Computed values

Neutral interstitial hydrogen (H$_{\mathrm{i}}$) in monoclinic YC (C2/m) (24-atom cell) was studied in optB88-vdW, where its density of states within about 0.4 eV of the Fermi level equals 0.485 states/eV per atom.
S substituting for N (next to 4 Sc) in ScAlN2 (R3m) (1 in 16) was studied in DFT (PBEsol), where its net spin moment of the cell equals 1 μB and its largest spin moment on one atom equals 0.101 μB.
orthorhombic Y$_2$Co$_2$Ga (Cmmm) was studied in MACE-MPA-0 (machine-learned potential), where its shear modulus (Hill average) equals 39.69 GPa, its Young's modulus (Hill average) equals 102.7 GPa, its Poisson's ratio (Hill average) equals 0.294, its longitudinal speed of sound in a polycrystal equals 4.662 km/s, its transverse speed of sound in a polycrystal equals 2.518 km/s and its elastic Debye temperature equals 311.4 K.
Within DFT-LDA, a neutral vacancy on the hafnium sublattice (V$_{\mathrm{Hf}}$) in cubic ordered Hf$_{0.5}$Zr$_{0.5}$Fe$_2$ (F-43m) (24-atom cell) is found to have a density of states within about 0.4 eV of the Fermi level of 1.091 states/eV per atom, a spin polarisation near the Fermi level of -11.61 %, a net spin moment of the cell of 22.97 μB and a largest spin moment on one atom of 1.788 μB.
Within r2SCAN meta-GGA, a tin-on-titanium substitution (Sn$_{\mathrm{Ti}}$) (14-fold site) in tetragonal Ti$_6$In$_2$N (P4/mmm) (16.7% Sn) is found to have a lattice constant c of 8.297 Å, a mean distance from the doped site to its 2 nearest neighbours of 2.289 Å and a change in volume per atom of 7.859 %.
Within r2SCAN meta-GGA, the (11-20) surface of V2CS (R-3m) (6.1 Å film) (remark: doubtful) is found to have a work function of 4.5 eV.
A (101) thin film of Hf$_3$Si$_2$ (about 8 Å thick, with Zr for the outermost Hf) was studied in HSE06 hybrid DFT, where its computed band gap equals 0.0 eV.
a tetragonal Ti$_4$Fe(100) slab (I4/m) (14.1 Å film) was studied in vdW-DF-cx, where its computed band gap equals 0.0 eV.
PdCu6 (R-3m) was studied in r2SCAN meta-GGA, where its density of states within about 0.4 eV of the Fermi level equals 0.289 states/eV per atom.
Within DFT (PBEsol), a rhombohedral SrLaAsS(11-20) slab (R3m) (4.3 Å film) is found to have a computed band gap of 1.5 eV.
Within HSE06 hybrid DFT, an orthorhombic ordered Cd$_{0.2}$Hg$_{0.4}$Zn$_{0.4}$Se(100) slab (Imm2) (8.3 Å film) is found to have a surface energy of 0.2 J/m².
Within r2SCAN+D3(BJ)-ATM, the (100) surface of NbPd8 (I4/mmm) (12.4 Å film) is found to have a density of states within about 0.2 eV of the Fermi level of 0.833 states/eV per atom.
HfTiSiGeO8 (Imm2) was studied in SevenNet-0 (machine-learned potential) (remark: doubtful: the cell and its end members may not have kept one structure), where its energy of mixing from HfTiGe2O8 and HfTiSi2O8 in the Imm2 structure equals 4.126 meV/atom.
Within rVV10, monoclinic HfPt$_4$S$_4$Se$_6$ (C2/m) is found to have a density of states within about 0.4 eV of the Fermi level of 0.164 states/eV per atom.
A neutral vacancy on the hafnium sublattice (V$_{\mathrm{Hf}}$) in hexagonal Hf$_3$Zr$_3$In (P6$_3$/m) (28-atom cell, from the pure elements) was studied in HSE06 hybrid DFT (remark: doubtful: it includes the strain energy of another functional's geometry), where its defect formation energy equals 2.3 eV.
A free-standing 2D crystal of monoclinic In$_3$Ga$_3$SeTe$_5$ (Cm) (1 layer) was studied in DFT-LDA, where its computed smallest direct gap equals 1.433 eV.
A free-standing 2D crystal of monoclinic ordered PtS$_{1.5}$Se$_{0.5}$ (P2/m) (2 layers) was studied in r2SCAN+D3(BJ), where its electron affinity equals 4.8 eV.
tetragonal ordered PbS$_{0.2}$Se$_{0.8}$ (I4/m) was studied in WC, where its hole mass (harmonic mean over directions) equals 0.122 m_e.
Within HSE06 hybrid DFT, the (100) surface of Ca5LaN4 (C2/m) (22.7 Å film) (remark: doubtful: it includes the strain energy of another functional's geometry) is found to have a surface energy of 0.6 J/m².
Within HSE06 hybrid DFT, a (101) thin film of CdO (about 10 Å thick, with Hg for the outermost Cd) is found to have an electron affinity of 4.5 eV.
Within optB88-vdW, a neutral vacancy on the tungsten sublattice (V$_{\mathrm{W}}$) (site 2 of 3) in trigonal NbW$_3$Se$_7$Te (P3m1) (48-atom cell) is found to have a density of states within about 0.4 eV of the Fermi level of 0.326 states/eV per atom.
Within DFT-LDA, Al substituting for Si (next to 3 Hf, 1 Si and 5 Ti) in Hf2Ti3Si4 (P21/c) (12.5% Al) is found to have a density of states within about 0.4 eV of the Fermi level of 0.673 states/eV per atom.
Within N12, tetragonal Pd$_8$In (I4/mmm) is found to have a volume of 15 Å³ per atom.
Within r2SCAN meta-GGA, an oxygen-on-nitrogen substitution (O$_{\mathrm{N}}$) (site 3 of 4) in monoclinic CaMg$_2$Al$_2$N$_4$ (Cm) (3.12% O) is found to have a lattice constant a of 11.29 Å, a lattice constant b of 3.270 Å, a lattice constant c of 8.033 Å, a mean distance from the doped site to its 4 nearest neighbours of 2.020 Å and a change in volume per atom of 0.552 %.
a hexagonal CoIn(10-10) slab (P6/mmm) (10.4 Å film) was studied in r2SCAN meta-GGA, where its surface energy equals 1.3 J/m².
Within DFT (PBEsol), La2Al2Pb3Ge (P3m1) is found to have a computed band gap of 0.0 eV.
a rhombohedral Co$_2$AgCu(11-20) slab (R-3m) (5.2 Å film) was studied in HSE06 hybrid DFT, where its net moment equals 1.0 μB per atom.
monoclinic In$_4$PAsBiSb (Pm) was studied in DFT-LDA (remark: doubtful: it includes the strain energy of another functional's geometry), where its energy of formation equals -0.1 eV per atom.
a monoclinic MnAlB(010) slab (C2/m) (8.7 Å film) was studied in r2SCAN+rVV10, where its net moment equals 0.4 μB per atom.
The (111) surface of ThS2 (Fm-3m) (11.4 Å film) was studied in HSE12s, where its computed band gap equals 3.4 eV.
As measured, FePd3 (Cu3Au type, Pm-3m) has an ordered moment of 2.86 μB (for Fe). FePd3 (C2/m) was studied in r2SCAN meta-GGA, where its density of states within about 0.4 eV of the Fermi level equals 0.657 states/eV per atom, its spin polarisation near the Fermi level equals -40.44 % and its largest spin moment on one atom equals 3.570 μB.
Ge substituting for Al in CaAlB3O7 (Cmme) (1 in 4) was studied in HSE06 hybrid DFT, where its substitution energy equals 6.7 eV.